First-principles data

formula  symmetry  system  theory  total energy per atom referenced to zero strain [meV/atom]  stress along the uniaxial loading direction (positive for tension) [GPa]
YSc4GaN6  P2/m, #10  +3% uniaxial strain along [100]  PBEsol  9.793  9.053
ordered Ba1.5Sr0.5MgSi2O7  Cm, #8  +2% uniaxial strain along [010]  rigid-ion Morse (force field)  1.900  1.981